compound, symmetry, case, functional, remark, result
RhSbSe, P213, "Cl on Se's site, in the growth that favours it most", r2SCAN with HSE06 band edges, further charges may be stable, "formation energy (charge +1, Fermi level at VBM) 0.07 eV; formation energy (charge 0, Fermi level at VBM) 1.21 eV"
strontium tin oxide, #63, Snᵢ, r2SCAN with HSE06 band edges, further charges may be stable, ZPL for capture of a valence-band hole (initial charge state +3) 2.28 eV; Franck–Condon relaxation energy on hole trapping by the +3 charge state 1.90 eV
monoclinic zirconium(IV) oxide, -, Al_Zr–Mg_Zr center, r2SCAN meta-GGA, -, Eb (energy released on pairing) for Al_Zr′ + Mg_Zr′′ → (Al_Zr–Mg_Zr)′′′ -0.14 eV
Na₃DyCl₆, #14, Ca_Dy, r2SCAN+rVV10 with HSE06 band edges, further charges may be stable, "ZPL (e⁻ capture at q = 0) 4.88 eV; Franck–Condon relaxation energy on electron trapping by the 0 charge state 2.03 eV; mean phonon energy ħω for electron capture at q = 0 27 meV; HR factor S, lower limit (e⁻ capture, charge state 0) 75.8; classical nonradiative multiphonon (NMP) barrier for electron capture in charge state 0 1.00 eV; Eem (radiative e⁻ capture, initial charge 0) 2.85 eV"